Computed values

crystal & space group & case & method & remark & surface energy σ [J/m²] \\
\hline
LiNbOsSn(1 1 0) & F-43m & d_slab = 8.9 Å & DFT-HSE06 & doubtful: it includes the strain energy of another functional's geometry & 2.26 \\
Nb6Mo5Ge(0 0 1) & Immm & d_slab = 13.5 Å & DFT-HSE06 & doubtful: it includes the strain energy of another functional's geometry & 3.10 \\
Ti6GaC(11-20) & R-3 & d_slab = 7.7 Å & DFT (LDA) & doubtful: it includes the strain energy of another functional's geometry & 2.27 \\
ScPd5Zn4(1 1 0) & P4/mmm & d_slab = 9.0 Å & SOGGA & doubtful: it includes the strain energy of another functional's geometry & 1.35 \\
MgTaPt2 & P4/mmm & (110) surface, 12.1 Å film & rev-vdW-DF2 & doubtful: it includes the strain energy of another functional's geometry & 2.14 \\
TeO2 & Fdd2 & (010) surface, 7.9 Å film & MACE-MPA-0 (machine-learned potential) & - & 0.47 \\
Mg4La3(0 0 1) & I4/mmm & d_slab = 16.5 Å & DFT-PBEsol & - & 0.96 \\
BaSiF6(1 1 0) & Fm-3m & d_slab = 15.1 Å & r2SCAN-L & doubtful: it includes the strain energy of another functional's geometry & 0.52 \\
Ti2SnN & R3m & (11-20) surface, 9.2 Å film & DFT-PBEsol & - & 1.71 \\
IrRh4In5(1 0 1) & P4/mmm & d_slab = 12.2 Å & DFT-PBEsol & - & 1.97 \\
Ta2NbAsP2 & Amm2 & (010) surface, 10.0 Å film & r2SCAN+D3(BJ)-ATM+SOC & doubtful: it includes the strain energy of another functional's geometry & 2.90 \\
NaCl-type ThC(0 0 1) & - & d_slab = 10.6 Å & PET-OMat-S (machine-learned potential) & - & 0.74 \\
IrRh2Pt(11-20) & R-3m & d_slab = 5.4 Å & vdW-DF-cx & doubtful: it includes the strain energy of another functional's geometry & 3.27 \\
PdAu6In2 & C2/m & (010) surface, 6.2 Å film & HSEsol & doubtful: it includes the strain energy of another functional's geometry & 1.20 \\
Sc2BiSbO8(0 1 0) & Cmmm & d_slab = 6.9 Å & DFT-r2SCAN & - & 0.66 \\
Ta2Mo(1 0 0) & C2/m & d_slab = 16.0 Å & N12 & doubtful: it includes the strain energy of another functional's geometry & 3.31 \\